Calculated properties

[SevenNet-0 (machine-learned potential)] PtAg2Cu3 (Pmmm, orthorhombic): heat of formation = 0.1 eV per atom
[PET-OMAD-S (machine-learned potential)] ordered ZrSe1.5Te0.5 (C2/m, monoclinic) (remark: doubtful: it includes the strain energy of another functional's geometry): heat of formation = -1.2 eV per atom
[r²SCAN] Cr3Ru (P4/mmm, tetragonal) (remark: doubtful): average volume per atom = 13 Å³/atom
[HSE06] Ba2Cu2Cr2TeS5 (Pm, monoclinic) (remark: doubtful: it includes the strain energy of another functional's geometry): heat of formation = -1.2 eV per atom
[LDA] ordered Mg2.5Zn0.5Ag (Pbam, orthorhombic), point defect V_Ag[0], 32-atom simulation cell: density of states N(E) averaged over approximately E_F ± 0.4 eV = 0.286 states/eV per atom
[HSE06] W5MoAl2 (P-4m2): average volume per atom = 15 Å³/atom
[GGA-PBEsol] Sc4RuZnGa2 (R-3m): single-crystal elastic constant C33 = 215.2 GPa, single-crystal elastic constant C44 = 39.57 GPa, ν_H = 0.298, v_L (polycrystal) = 5.372 km s⁻¹, speed of sound (shear waves, polycrystal) = 2.882 km s⁻¹, elastic-constant Debye temperature T_D = 369.6 K
[HSE06] Sr3MgIn (Cmcm, orthorhombic), (001) slab, 11.5 Å thick film: calculated VBM–CBM gap = 0.0 eV